Simulation summary

According to DFT (PBEsol), a neutral Sn vacancy (V(Sn)) (site 2 of 3) in Sn₃Si₁₃ in R3m (48-atom cell, Si-rich) (remark: doubtful) has a defect formation enthalpy ΔHf of 2.51 eV.
At the DFT (PBEsol) level, MgNiIn(100) surface in Pnma (8.5 Å film) shows a surface formation energy of 1.21 J/m^2.
At the DFT (PBEsol) level, YRu₆P₄ in P6̄m2 shows an electronic density of states near the Fermi level (within about 0.4 eV) of 0.468 states/eV per atom.
According to DFT (PBEsol), Nb₆MoCr in I4/mmm has an electronic density of states near the Fermi level (within about 0.4 eV) of 1.130 states/eV per atom.